Calculated properties

Within ωB97M-V/SMD//B3LYP-D4 with 12 explicit outer waters, the [Cu(OH)2(H2O)3] species in an aqueous medium (square pyramidal, doublet) is found to have a mean total intrinsic atomic orbital charge on the outer waters of -0.11 e.
aqueous C6H10N3O2⁺ (singlet, protonated at amine N and ring N ×2; ligand, in any protonation state: L-histidinate) was studied in ωB97M-V/SMD//B3LYP-D4 with 12 explicit outer waters, where its mean total intrinsic atomic orbital charge on the outer waters equals 0.05 e.
VO2(H2O)4⁺ (aq) (octahedral, singlet) was studied in ωB97M-V/SMD//B3LYP-D4 with 12 explicit outer waters, where its mean total intrinsic atomic orbital charge on the outer waters equals 0.49 e.
C3H7NO2S in aqueous solution (singlet, protonated at amine N and thiol S; ligand, in any protonation state: L-cysteinate) was studied in ωB97M-V/SMD//B3LYP-D4 with 12 explicit outer waters, where its mean total intrinsic atomic orbital charge on the outer waters equals -0.15 e.